Q: What does r²SCAN give for LiO$_3$ (lithium ozonide) (Fdd2, orthorhombic)?
A: The calculated minimum vertical gap between the valence and conduction bands is 1.51 eV.

Task: estimate the PBE result for perovskite GdCoO$_3$.
Answer: largest site-resolved magnetic moment 6.78 μ_B, saturation magnetic polarisation J$_s$ 0.00 T and lowest energy among non-FM spin configurations, referenced to FM -2 meV per magnetic atom

Task: estimate the r²SCAN+U result for KNiF$_2$ (P4/mmm, tetragonal).
Answer: net magnetic moment μ 0.00 μB/atom

Q: What does HSEsol give for Zn$_2$SiTe$_4$ (I$\bar{4}$, tetragonal)?
A: The cell volume per atom is 28.6 A^3/atom.

Task: estimate the PBE result for Zr$_2$TiMo$_3$ (R$\bar{3}$m, rhombohedral).
Answer: E$_{form}$ -0.14 eV/atom

Q: What does r²SCAN+rVV10 give for K$_2$PoTe$_2$ (Cmce, orthorhombic)?
A: The cell volume per atom is 36.9 A^3/atom.

Q: What does LDA give for Ag$_3$PO$_4$ (silver phosphate) (Cm, monoclinic)?
A: The net magnetic moment μ is 0.00 μB/atom.

Q: What does PBE give for CaMgSc2O5 (Cmcm)?
A: The net magnetic moment μ is 0.00 μB/atom.